{"compound": "gaseous GeMe3(OCH2CF3)", "system": "name: trimethyl(2,2,2-trifluoroethoxy)germane", "method": "binary-encounter-Bethe (BEB) theory on Hartree-Fock orbitals with an ωB97M-V threshold", "remark": "not checked against measurements", "total electron impact ionisation cross-section at 10 eV [Å²]": 0.0174, "total electron impact ionisation cross-section at 12 eV [Å²]": 0.314, "total electron impact ionisation cross-section at 15 eV [Å²]": 1.22, "total electron impact ionisation cross-section at 20 eV [Å²]": 4.59, "total electron impact ionisation cross-section at 30 eV [Å²]": 10.7, "total electron impact ionisation cross-section at 50 eV [Å²]": 16.7}
{"compound": "amorphous 1:1:2 indium-gallium-zinc oxide", "system": "In atom (bonded to 5 O; 3.90 Å from the defect) at interstitial H (charge -1; as H on metal; nearest metals Zn at 1.7 Å, Zn at 1.7 Å, Zn at 2.7 Å, In at 2.9 Å and Zn at 3.0 Å)", "method": "HSE06 on r²SCAN geometries", "remark": "such values missed their lab check, which had only other elements; a learned potential made the glass; usually not the lowest form at this charge", "¹¹⁵In NQCC (C_Q) [MHz]": 235}
{"compound": "HfZrO4", "space_group": "P-1", "system": "Br on O's site, an ordered alloy, on the 2i site with 1 Hf + 2 Zr + 1 O neighbours at a mean 2.20 Å", "method": "r²SCAN", "Br–Zr nearest-neighbour bond length for charge 0 [Å]": 2.50, "off-center displacement of Br (charge state 0) [Å]": 0.81}
{"compound": "amorphous In2O3", "system": "O atom (bonded to 3 In at 2.11 to 2.14 Å), defect-free, quenched sample 2", "method": "r²SCAN", "remark": "such values missed their lab check; a learned potential made the glass", "¹⁷O C_Q [MHz]": 5.02, "asymmetry parameter η of the electric field gradient tensor": 0.24}
{"compound": "Mo(NH2)F3* rearrangement to Mo(HF)(NH)F2* over Mo/N-terminated β-Mo2N(001)", "method": "harmonic transition-state theory on rev-vdW-DF2", "remark": "this method missed its lab check on barriers; only an estimate, as no saddle converged", "base-10 logarithm of the forward reaction rate constant in s⁻¹ at 200 °C": -7.8, "base-10 logarithm of the forward reaction rate constant in s⁻¹ at 300 °C": -3.9, "base-10 logarithm of the forward reaction rate constant in s⁻¹ at 400 °C": -1.1, "common logarithm of the rate constant of the back reaction in s⁻¹ at 300 °C": 13.1}
{"compound": "perovskite-type CaZrO3", "system": "stress-free, space group Pnma, pseudocubic axes a ≤ b ≤ c, single domain at 0 K and fixed strain", "method": "LDA", "lowest principal static dielectric constant": 27.8, "intermediate principal value of the static permittivity tensor": 28.4, "largest principal static dielectric constant": 52.5}
{"compound": "N replacing O, plus added H, near the interface of an amorphous HfO2 layer on amorphous InGaZn4O7", "system": "6.7 Å into the amorphous InGaZn4O7 from interface 1", "method": "r²SCAN", "remark": "one site in one model; includes a wider rearrangement of the stack; the passivant doesn't stay bonded at the defect; its depth differs with its charge; not checked against measurements", "E_b(H) at constant q = +3 (vs. free H atom, E_b > 0 means bound) [eV]": 4.12, "E_b(H) at constant q = +2 (vs. free H atom, E_b > 0 means bound) [eV]": 3.79, "energy released on binding a free H atom, with the Fermi level at the valence-band maximum of amorphous InGaZn4O7 [eV]": 4.43}
{"compound": "diamond cubic Si", "space_group": "No. 227", "system": "B_{Si}-Al_{Si} associate, charge -1, spin 1/2, about C3v symmetry, nucleus: Al with 1 B at 2.28 Å and 3 Si at 2.46 Å, part of the defect, 2.28 Å from the atom with the most spin", "method": "HSE06", "remark": "probably depends on the cell's size; the isotropic part lacks core polarization", "²⁷Al principal hyperfine constant A_ii (smallest in magnitude) [MHz]": 2.66, "principal ²⁷Al hyperfine coupling of second-largest magnitude [MHz]": 2.66, "principal ²⁷Al hyperfine coupling of largest magnitude [MHz]": 55.8}
{"compound": "clean (111) surface of rhodium", "system": "Si atom (in C6H14NSi; bonded to N, and to 3 Rh of the surface) of reacted SiH3(NiPr2) (split into C6H14NSi (on Rh) and 3 × H (on Rh)), coverage 1.01 per nm²", "method": "r²SCAN on r²SCAN+rVV10 geometries", "remark": "other products may be lower", "Bader effective charge of silicon in the ground state [e]": 1.86, "q_Bader(Si) with the core hole (hole charge included) [e]": 0.92, "ΔN_Bader of the adsorbate (core-hole state minus ground state, overestimates charge transfer)": 1.76}
{"compound": "the reaction cyclo[C(CHCH)CH(O)CHCHCHCH]* → cyclo[C(CHC)CH(O)CHCHCHCH]* + H* on Ru(10-11)", "method": "harmonic transition-state theory on r²SCAN+rVV10//rev-vdW-DF2", "remark": "the same calculation in rev-vdW-DF2 missed its lab check on barriers", "base-10 logarithm of the forward reaction rate constant in s⁻¹ at 200 °C": 9.5, "base-10 logarithm of the forward reaction rate constant in s⁻¹ at 300 °C": 10.2, "base-10 logarithm of the forward reaction rate constant in s⁻¹ at 400 °C": 10.7, "log10 of the site-normalized backward rate constant in s⁻¹ at unit coverages, 300 °C": 5.0}
{"compound": "CH2C(O)CHC(O)CO adsorbed on Cu(111)", "method": "rev-vdW-DF2", "Bader charge on the adsorbate (net) [e]": -1.01, "work function change upon adsorption at one adsorbate per 0.9 nm² [eV]": 0.21, "largest harmonic frequency of the adsorbed species [cm⁻¹]": 3106}
{"compound": "wurtzite GaN", "space_group": "No. 186", "system": "H_{i}-H_{i} associate, in its lowest form at each charge", "method": "DD-r²SCAN", "remark": "not checked against measurements", "lowest principal elastic dipole moment at charge 0 (positive sign: defect expands the lattice) [eV]": 5.3, "middle principal value of the elastic dipole tensor P_ij at q = 0 (positive = expands the crystal) [eV]": 6.8, "maximum eigenvalue of the elastic dipole tensor P_ij for q = 0 (positive = expansive) [eV]": 6.8}
{"compound": "α-cristobalite SiO2(101) with single silanols (one OH per surface Si) at 4.9 per nm²", "system": "reaction O-InMe2* + O3 → O-InMe(OOOMe)* (oxidant's insertion; following O-H* + InMe3 → O-InMe2* + CH4; the grafted In is bonded to one O and one OH of the surface), 1.63 nm² cell", "method": "HSE06-D3(BJ)//r²SCAN+rVV10", "remark": "not checked against measurements", "E_rxn (product vs. separated reactants) [eV]": -2.64, "reaction energy at the most stable site found, from separated reactants to product [eV]": -2.93}
{"compound": "ZrCl4 on fluorinated alpha-Al2O3(0001) with 15.3 bridge-bonded F per nm²", "system": "coverage 0.73 per nm², intact", "method": "r²SCAN+rVV10", "remark": "not checked against measurements", "ΔE_ads (negative means binding) [eV]": -0.36}
{"compound": "zinc-blende GaAs", "space_group": "F-43m", "system": "Te on As's site, charge +1, no free-carrier scattering", "method": "HSE06 (partly with r²SCAN force constants) + T-matrix and Boltzmann transport", "remark": "the same calculation in r2SCAN missed its lab check on dopants that give free carriers; the defect's scattering is probably a little low", "critical defect concentration for a 10% drop in κ_L at 300 K [per cm³]": 2.7e+19, "critical defect concentration for a 50% drop in κ_L at 300 K [per cm³]": 4.2e+20}
{"compound": "aqueous cleavage of the Si-O bond of Si(OSiH3)2(OH)-OSiH3 (a cluster model of SiO2) by water (helped by acetic acid)", "system": "3 further explicit waters, etchant at 1 mol/L, an alternative to the lowest path found, associative path", "method": "LC-ωPBE-D3(BJ)/SMD//B3LYP-D4", "remark": "this method missed its lab check", "Gibbs free energy barrier at 25 °C (largest rise from the reactants or any preceding minimum) [kJ mol⁻¹]": 85.3}
{"compound": "[In(C2H6O2)(H2O)5]3+ cation in aqueous media", "system": "octahedral, singlet, ligand bound by 1 alcohol OH, protonated at alcohol O and coordinated alcohol O; ligand, in any protonation state: ethylene glycol", "method": "B3LYP-D4/C-PCM with 12 explicit outer waters", "remark": "a species may have a lower form", "mean bond length from In to the ligand's alcohol OH [Å]": 2.220, "mean In–O(aqua) distance [Å]": 2.197, "number of H-bonds donated to outer-shell waters": 10, "number of HOH···solute hydrogen bonds from the outer waters": 2}
{"compound": "amorphous InGaZnO4 of low density (5.53 g/cm³)", "system": "O atom (bonded to 2 Ga and 1 Zn; 2.49 Å from the defect) at interstitial H (charge -1; as a hydroxyl; nearest metals Ga at 2.4 Å, Zn at 2.5 Å, Zn at 2.5 Å, Zn at 2.9 Å and Ga at 3.1 Å)", "method": "r²SCAN", "remark": "not checked against measurements; a learned potential made the glass; it may ionize in a larger cell; metals trap two of the electrons, and in HSE06 such forms are almost never as stable as charge +1; includes a lasting rearrangement of the glass; without the cell's charged background, about 0.2 eV higher per unit of positive charge; with the core hole its sign may differ", "initial-state O 1s core-level binding energy shift relative to the O average in the defect-free film [eV]": -0.33, "O 1s binding energy shift in the initial-state approximation, relative to the same atom without the defect [eV]": -0.49}
{"compound": "reaction Hf(N(CH3)2)3(NH2)* → Hf(N(CH3)2)2(NH2)* + N(CH3)2* on Hf/N-terminated HfN(100)", "method": "optB88-vdW//rev-vdW-DF2", "remark": "this method puts whole depositions too far uphill; the program warned about an electronic state", "reaction energy E_rxn, non-interacting separate adsorbates [eV]": 0.63}
{"compound": "AlH2(dmap) adsorbed on Al-terminated θ-CuAl2(001)", "system": "dmap: 1-dimethylamino-2-propoxide", "method": "rev-vdW-DF2", "closest Al(ads)–Cu(surf) contact [Å]": 2.61, "shortest Al-Al bond length at the adsorbate/surface interface [Å]": 2.61, "closest O(ads)–Al(surf) contact [Å]": 1.88, "closest H(ads)–Al(surf) contact [Å]": 1.71, "longest C-C bond length in the adsorbate [Å]": 1.53, "d(Al–O) in the adsorbate [Å]": 1.89}
{"compound": "F-for-O substitution in the W(110)/a-SiO2/W(110) stack (excess O: 1.8 nm⁻²)", "system": "9.6 Å from the electrode's outer plane at interface 1, in the amorphous SiO2, at a site bonded to 2 Si, 8.8×10¹³ per cm²", "method": "r²SCAN", "remark": "one site in one model; the defect moves or rebonds away from this site; not checked against measurements", "formation energy with the electron reservoir at the electrode Fermi level and F2 and O2 molecules as the atomic reservoirs [eV]": 1.97}
{"compound": "4H-SiC", "space_group": "No. 186", "system": "V_{C}-B_{Si} associate, 4H polytype, charge -1, on the C site with 4 Si at 1.88 to 1.90 Å and the Si site with 4 C at 1.88 to 1.89 Å, atom: C with 1 B at 1.63 Å and 3 Si at 1.90 to 1.92 Å, 1.6 Å from the defect", "method": "PBEsol ΔSCF on r²SCAN geometries", "remark": "such values missed their lab check", "C 1s BE shift referenced to the same crystallographic site in the pristine host [eV]": -0.18, "C 1s BE shift referenced to the mean over C sites in the pristine host [eV]": -0.21}
{"compound": "RhNb", "space_group": "No. 51", "method": "HSE06", "remark": "not checked against measurements; the lattice has imaginary phonons at 295 K in one or more functionals", "G/A (ballistic) across (111) [×10¹⁵ S/m²]": 0.998, "orientation-averaged ballistic conductance per unit area [×10¹⁵ S/m²]": 0.890}
{"compound": "anatase modification of TiO2", "system": "stress-free", "method": "HSE06 on r²SCAN+rVV10 geometries", "remark": "the same calculation in r2SCAN+rVV10 missed its lab check; these methods wrongly put other TiO2 phases below rutile", "E_rel (rutile reference) [meV per formula unit]": -91.3}